DFT results

* Ta2NbMoSe8 in P-6m2, In on the Nb site (In(Nb)), 1/4 substitution: rVV10 average DOS within approximately ±0.4 eV of the Fermi level 0.533 states/eV per atom
* RuCo2NiAl4 in C2: HSE average DOS within approximately ±0.4 eV of the Fermi level 0.214 states/eV per atom, spin polarisation in the vicinity of the Fermi level 14.32 %, largest on-site spin moment 1.219 μ_B
* Mg3YSc3 in P63/m: r2SCAN+D3(BJ)-ATM average DOS within approximately ±0.4 eV of the Fermi level 1.293 states/eV per atom
* VW5N6 in P-6m2: r2SCAN+SOC average DOS within approximately ±0.4 eV of the Fermi level 0.494 states/eV per atom
* IrRh2CoO8 in Cmmm: GGA-PBEsol average DOS within approximately ±0.4 eV of the Fermi level 0.574 states/eV per atom
* VMo3Ge5Si3 in Pm, neutral vanadium on the Mo site (site 1 of 3), 24-atom supercell: LDA average DOS within approximately ±0.4 eV of the Fermi level 0.355 states/eV per atom
* K2N2F in P-1, C on the N site (C(N)), 1/14 substitution: GGA-PBEsol (remark: doubtful: the cell isn't fully relaxed) average DOS within approximately ±0.4 eV of the Fermi level 0.353 states/eV per atom
* Ba2Pt3AuGa4 in P-4m2, neutral Pt vacancy (V(Pt)) (4-fold site), 30-atom supercell: rMS-RPBEl average DOS within approximately ±0.4 eV of the Fermi level 0.580 states/eV per atom